Calculated properties

crystal	space group	system	method	result
(100) Mo$_5$Ag surface	P2/m, no. 10	5.3 Å slab	HISS	density of states within about 0.2 eV of the Fermi level 0.553 states/eV per atom
(10-10) Ti$_3$Ir$_2$Zn$_3$ surface	P-62m, no. 189	12.0 Å slab	HSE06	density of states within about 0.2 eV of the Fermi level 0.478 states/eV per atom
(11-20) ZrAgAl surface	P6$_3$/mmc, no. 194	4.5 Å slab	rev-vdW-DF2	density of states within about 0.2 eV of the Fermi level 1.026 states/eV per atom
RuPt$_2$Au	R-3m, no. 166	-	r2SCAN	density of states within about 0.2 eV of the Fermi level 1.006 states/eV per atom; mean Fermi velocity 4.300 10⁵ m/s